Simulation summary

Task: estimate the PBEsol result for the band of the twist of SiH2 bonded to N and O (one mode per cell) at the reacting site after the step O-SiMe3* + SiH2(NEt2)2 → O-SiH2(NEt2)* + SiMe3(NEt2) (earlier: SiMe3(NMe2) binds at O-H and loses NMe2 as HNMe2) on (101) surface of α-cristobalite SiO₂ with 4.9 Q³ silanols/nm² (1.6 nm² cell) (remark: not checked against measurements; the product may have lower forms; rough, from few k-points).
Answer: in-plane IR intensity per cell (x + y) 32 km/mol

Task: estimate the PBEsol result for the band of the bend of SiH bonded to three Si (8 modes per cell) at the reacting site after the step Si-H* + SiMe3(NMe2) → Si-SiMe3* + HNMe2 on Si(111), with one H on each top Si atom (1.2 nm² cell) (remark: not checked against measurements; the product may have lower forms).
Answer: IR band intensity per simulation cell (electric field along the surface normal) 4.5 km/mol